ordered Si0.625Ge0.375 (space group No. 215) by GFN1-xTB (tight binding) (remark: without LO-TO splitting) => maximum zone-center phonon frequency (no LO-TO splitting) 412 cm^-1
ordered Ga0.25Sc0.5In0.25N (space group No. 139) by DFT-PBEsol (remark: without LO-TO splitting) => maximum zone-center phonon frequency (no LO-TO splitting) 521 cm^-1